First-principles data

When PtNiGe2 (space group No. 26) (-1.2% uniaxial strain along [010]) is calculated with GGA-PBEsol, the maximum first-shell bond length around germanium is 2.912 angstrom and the average Poisson strain is 0.401 %.
When ordered Zr0.25Ti0.75Si0.75Ge0.25 (space group No. 6) (-2.25% biaxial strain in the (001) plane) is calculated with GGA-PBE, the maximum first-shell bond length around germanium is 2.825 angstrom and the lattice strain perpendicular to the (001) planes is 2.123 %.
We ran r²SCAN on Zr4GeSb7 (space group No. 6) (+0.8% biaxial strain in the (001) plane) and found that its maximum first-shell bond length around germanium is 3.097 angstrom and its lattice strain perpendicular to the (001) planes is -0.447 %.
We ran GGA-PBEsol on Ti3MoSi3Ge (space group Pmm2) (+1.2% biaxial strain in the (001) plane) and found that its maximum first-shell bond length around germanium is 2.917 angstrom and its lattice strain perpendicular to the (001) planes is -1.183 %.
We ran GGA-PBEsol on PtNi3GeSi3 (space group Pm) (-1.5% uniaxial strain along [100]) and found that its maximum first-shell bond length around germanium is 2.572 angstrom and its average Poisson strain is 0.510 %.
When ordered Ni2Ge0.75Si0.25 (space group No. 25) (-0.75% uniaxial strain along [010]) is calculated with r²SCAN, the maximum first-shell bond length around germanium is 2.629 angstrom and the average Poisson strain is 0.164 %.
We ran GGA-PBEsol on ordered Hf0.5Ti0.5Ge0.5Si1.5 (space group No. 5) (+0.5% uniaxial strain along [100]) and found that its maximum first-shell bond length around germanium is 3.311 angstrom and its average Poisson strain is -0.086 %.
When ordered Sn0.1Si0.4Ge0.5 (space group No. 8) (+2.4% uniaxial strain along [001]) is calculated with GGA-PBEsol, the maximum first-shell bond length around germanium is 2.660 angstrom and the average Poisson strain is -0.389 %.
We ran GGA-PBE on TiCr2Ge6 (space group C222) and found that its maximum first-shell bond length around germanium is 2.796 angstrom.
We ran GGA-PBEsol on ordered Sn1.5Ge1.5N4 (space group No. 6) (-3% biaxial strain in the (001) plane) and found that its maximum first-shell bond length around germanium is 1.880 angstrom and its lattice strain perpendicular to the (001) planes is 2.375 %.
When PdPt5Ge3 (space group No. 38) is calculated with GGA-PBEsol, the maximum first-shell bond length around germanium is 2.773 angstrom.
When orthorhombic nickel germanide (space group No. 62) (+0.8% uniaxial strain along [100]) is calculated with GGA-PBEsol, the maximum first-shell bond length around germanium is 2.486 angstrom and the average Poisson strain is -0.289 %.
When Si2GeO6 (space group C222) (-0.8% biaxial strain in the (001) plane) is calculated with GGA-PBE, the maximum first-shell bond length around germanium is 1.742 angstrom and the lattice strain perpendicular to the (001) planes is 0.982 %.
When ordered Si0.5Ge0.5 (space group No. 8) (-0.8% uniaxial strain along [010]) is calculated with GGA-PBE, the maximum first-shell bond length around germanium is 2.487 angstrom and the average Poisson strain is 0.168 %.
When ordered NiGe0.125Si0.875 (space group No. 6) (-1% biaxial strain in the (100) plane) is calculated with GGA-PBEsol, the maximum first-shell bond length around germanium is 2.680 angstrom and the lattice strain perpendicular to the (100) planes is 0.993 %.
We ran GGA-PBE on ordered Mo5Ge1.5Si1.5 (space group No. 42) (-1.6% uniaxial strain along [100]) and found that its maximum first-shell bond length around germanium is 2.814 angstrom and its average Poisson strain is 0.391 %.